Simulation summary

When the (01-15) surface of Co3Cu5 (R-3m) is calculated with r²SCAN, the γ_surf is 1.97 J m⁻². When a (01-12) slab of Li2Fe2Ru2O9 (P3c1) is calculated with r²SCAN (remark: may be polar), the γ_surf is 1.32 J m⁻². We ran r²SCAN on a (10-10) slab of WTc3C2 (P-6m2) and found that its γ_surf is 3.24 J m⁻². We ran r2SCAN+rVV10 on a (111) slab of Cs4ON10 (C2) (remark: perhaps lowered by a distortion) and found that its γ_surf is 0.28 J m⁻². We ran r2SCAN+U on a (112) slab of β-CrPO4 (Cmcm) and found that its γ_surf is 1.06 J m⁻². We ran r2SCAN+rVV10 on a (110) slab of Ag2Al2Te3S (C2) and found that its γ_surf is 0.45 J m⁻². We ran r²SCAN on a (103) slab of YMnCoSi2 (P4/nmm) and found that its γ_surf is 1.56 J m⁻². When the (01-12) surface of K2Na4PI3 (P-3m1) is calculated with r²SCAN, the γ_surf is 0.16 J m⁻². When a (114) slab of HgGeSb2 (I-42d) is calculated with r2SCAN+rVV10 (remark: perhaps lowered by a distortion), the γ_surf is 0.56 J m⁻². We ran r²SCAN on a (001) slab of TiMnH (Pmma) and found that its γ_surf is 1.42 J m⁻². We ran r²SCAN on a (320) slab of Zn2SeS (Pna2_1) and found that its γ_surf is 0.43 J m⁻². We ran r²SCAN on the (110) surface of Al2VO4 (P4122) and found that its γ_surf is 1.67 J m⁻². When a (110) slab of O-form P2O5 is calculated with r2SCAN+rVV10, the γ_surf is 1.09 J m⁻². When a (110) slab of Ti3Mo13 (Amm2) is calculated with r²SCAN, the γ_surf is 3.06 J m⁻². We ran r²SCAN on a (130) slab of ScFe4Si2 (Pnnm) and found that its γ_surf is 2.15 J m⁻². We ran r²SCAN on a (101) slab of AlPO4 (P2_1) and found that its γ_surf is 0.71 J m⁻². We ran r²SCAN on a (100) slab of Mn3Ni24Ge5 (P4/mmm) and found that its γ_surf is 2.34 J m⁻². When a (001) slab of Sc2PtAl (P4/mmm) is calculated with r²SCAN, the γ_surf is 1.57 J m⁻². We ran r2SCAN+U on a (12-32) slab of Pb3Fe4O9 (R-3) (remark: may be polar) and found that its γ_surf is 0.73 J m⁻². When a (01-13) slab of Li3LaAs2 (P-3m1) is calculated with r²SCAN, the γ_surf is 0.72 J m⁻². When a (110) slab of orthorhombic MgSnN2 is calculated with r²SCAN, the γ_surf is 1.77 J m⁻². We ran r²SCAN on a (102) slab of FeAl (P2_1/m) and found that its γ_surf is 1.81 J m⁻². We ran r²SCAN on the (010) surface of wolframite-type InVO4 (P2/c) and found that its γ_surf is 0.67 J m⁻². When a (01-12) slab of V5CrGa3N3 (P3m1) is calculated with r²SCAN, the γ_surf is 1.65 J m⁻².